Simulation summary

When Na₂CdSnTe₄ [#82] is calculated with DFT (PBEsol), the hole conductivity effective mass (directional harmonic mean) is 0.381 mₑ, the Voigt–Reuss–Hill shear modulus is 4.38 GPa, the E_VRH is 12.18 GPa, the elastic constant C11 is 33.84 GPa and the elastic constant C12 is 20.13 GPa.
When Ba₂MgSeO₆ [#225] is calculated with mTASK (remark: doubtful), the hole conductivity effective mass (directional harmonic mean) is 1.464 mₑ.